Compound	Symmetry	Theory	V/N [Å³/atom]
Li3Ag2AuF6	C2/m	HISS+SOC	12.3